Within r2SCAN+rVV10//rev-vdW-DF2, cleavage of H from the cyclic adsorbate cyclo[C(C(C)(CH3))CHCC(CH2)CHCH]*, leaving cyclo[C(C(C)(CH3))CCC(CH2)CHCH]* and H*, on Ru(0001) (remark: the same calculation in rev-vdW-DF2 missed its lab check) is found to have an activation barrier from the adsorbed reactant of 0.99 eV. Within rev-vdW-DF2, CH2CH2OH* → CHCH2OH* + H* on Ir(111) (remark: this method missed its lab check) is found to have an activation barrier from the adsorbed reactant of 0.45 eV. the reaction PF2O* → PFO* + F* on Rh(111) was studied in rev-vdW-DF2 (remark: this method missed its lab check), where its activation barrier from the adsorbed reactant equals 1.16 eV. loss of a C atom from CCN* to the Si-terminated NbSi2(10-12) surface, leaving CN* + C* was studied in RPBE//rev-vdW-DF2 (remark: the surface itself rearranges), where its activation barrier from the adsorbed reactant equals 1.44 eV. Within optB88-vdW//rev-vdW-DF2, the reaction Ni(iPr-dad)* → Ni* + iPr-dad* on Ni-terminated δ-Ni2Si(100) (axes b < a < c) (iPr-dad: 1,4-diisopropyl-1,4-diazabutadiene) (remark: the same calculation in rev-vdW-DF2 missed its lab check; an earlier saddle may be higher) is found to have an activation barrier from the adsorbed reactant of 0.36 eV. the reaction SiCl4* → SiCl3* + Cl* on Si-terminated tetragonal MoSi2(112) precovered with 3.2 CH per nm² (supercell area of 1.24 nm²) was studied in rev-vdW-DF2 (remark: this method missed its lab check on clean surfaces' barriers; the saddle is mainly another motion than the bond's breaking), where its activation barrier from the adsorbed reactant equals 0.36 eV, its reverse activation barrier from the separately adsorbed products equals 2.19 eV, its energy of the transition state relative to the gas-phase reactant equals -0.10 eV and its energy of the transition state less that on the clean surface, both relative to the gas equals -0.51 eV. Within rev-vdW-DF2, Ir(C2H4)* → Ir* + C2H4* on the Si-terminated IrSi(011) surface (b < a < c) (remark: this method missed its lab check) is found to have an activation barrier from the adsorbed reactant of 1.33 eV. Within rev-vdW-DF2, TiHNCl* decomposition to TiHCl* + N* on the mixed N–Ti termination of TiN(100) (remark: this method missed its lab check) is found to have an activation barrier from the adsorbed reactant of 2.97 eV. the reaction AlCl2* → AlCl* + Cl* on Al/Co-terminated CoAl(110) was studied in RPBE//rev-vdW-DF2, where its activation barrier from the adsorbed reactant equals 0.23 eV. the reaction SiH4* → SiH3* + H* on Si-terminated ZrSi2(021) (axes c < a < b) was studied in rev-vdW-DF2 (remark: this method missed its lab check; DFT didn't follow the whole path), where its activation barrier from the adsorbed reactant equals 0.17 eV and its energy of the transition state relative to the gas-phase reactant equals -0.18 eV. Within RPBE//rev-vdW-DF2, the reaction Ni(CH2CHCH2)(Cp)* → Ni(CH2CHCH)(Cp)* + H* on Ni/Si-terminated NiSi(111) precovered with 2.6 Si per nm² (supercell area of 1.16 nm²) is found to have an activation barrier from the adsorbed reactant of 1.14 eV and an energy of the transition state relative to the gas-phase reactant of 0.70 eV. the reaction PhEt* → cyclo[C(CHCH3)CHCHCHCHCH]* + H* on Mo(321) (PhEt: ethylbenzene) was studied in rev-vdW-DF2 (remark: this method missed its lab check), where its activation barrier from the adsorbed reactant equals 0.18 eV and its energy of the transition state relative to the gas-phase reactant equals -2.44 eV. Within RPBE//rev-vdW-DF2, AlH(CH3)2F_ads → Al(CH3)2F_ads + H_ads on aluminum-terminated Al3Ti(110) is found to have an activation barrier from the adsorbed reactant of 0.40 eV. Within RPBE//rev-vdW-DF2, the reaction MoO2(NH2)* → MoO2* + NH2* on Mo/N-terminated β-Mo2N(001) is found to have an activation barrier from the adsorbed reactant of 0.70 eV. the reaction Cu(dmap)2* → Cu(dmap)* + dmap* on Al-terminated θ-CuAl2(001) precovered with 5.5 CH3 per nm² (1.83 nm² cell, dmap: 1-dimethylamino-2-propoxide) was studied in optB88-vdW//rev-vdW-DF2 (remark: the same calculation in rev-vdW-DF2 missed its lab check on clean surfaces' barriers; the surface itself rearranges; the layer rearranges into a higher form than its reference, and a lower one may exist), where its activation barrier from the adsorbed reactant equals 0.17 eV and its energy of the transition state relative to the gas-phase reactant equals -3.79 eV. Within optB88-vdW//rev-vdW-DF2, the elementary step TiCl2* + * → TiCl* + Cl* on C54-TiSi2(111) with Si termination (remark: the same calculation in rev-vdW-DF2 missed its lab check) is found to have an activation barrier from the adsorbed reactant of 0.43 eV. the reaction AlH2(acac)* → AlH(acac)* + H* on Al-terminated RuAl(100) (acac: acetylacetonate) was studied in r2SCAN+rVV10//rev-vdW-DF2 (remark: the same calculation in rev-vdW-DF2 missed its lab check), where its activation barrier from the adsorbed reactant equals 0.80 eV and its energy of the transition state relative to the gas-phase reactant equals -2.26 eV. Al(C2H5)(a) → Al(a) + C2H5(a) on the (110) face of IrAl exposing both Al and Ir was studied in RPBE//rev-vdW-DF2 (remark: a much lower path may exist), where its activation barrier from the adsorbed reactant equals 1.94 eV. Within optB88-vdW//rev-vdW-DF2, the reaction CH* → C* + H* on Ru/Si-terminated CsCl-type RuSi(110) (remark: the same calculation in rev-vdW-DF2 missed its lab check; the surface itself rearranges) is found to have an activation barrier from the adsorbed reactant of 1.00 eV. N(CH3)2* + SiCl3* formation from SiCl3N(CH3)2* on the (210) plane of TiSi with a terminating Si layer (unit cell edges b < c < a) was studied in RPBE//rev-vdW-DF2 (remark: only an estimate, as no saddle converged; the reactant is unbound in this method, so this means little), where its activation barrier from the adsorbed reactant equals 1.22 eV. the reaction TaH2(Cp)* → TaH(Cp)* + H* on N-terminated ε-TaN(10-11) was studied in r2SCAN+rVV10//rev-vdW-DF2 (remark: the same calculation in rev-vdW-DF2 missed its lab check; the barrier may be too low, as DFT didn't follow the whole path), where its activation barrier from the adsorbed reactant equals 0.72 eV. the decomposition AlH3F* → AlH2F* + H* over Al-terminated γ-TiAl(110) was studied in r2SCAN+rVV10//rev-vdW-DF2 (remark: the same calculation in rev-vdW-DF2 missed its lab check; a bond is so stretched that an adsorbate may be little more than its pieces; the slab's lower magnetic state isn't used), where its activation barrier from the adsorbed reactant equals 0.25 eV. the reaction MoOI4* → MoOI3* + I* on Si-terminated Mo3Si(110) was studied in rev-vdW-DF2 (remark: this method missed its lab check), where its activation barrier from the adsorbed reactant equals 0.12 eV and its energy of the transition state relative to the gas-phase reactant equals -4.16 eV. SiF2CH3* → CH3* + SiF2* on Si-terminated NiSi2(111) was studied in r2SCAN+rVV10//rev-vdW-DF2 (remark: the same calculation in rev-vdW-DF2 missed its lab check), where its activation barrier from the adsorbed reactant equals 1.59 eV.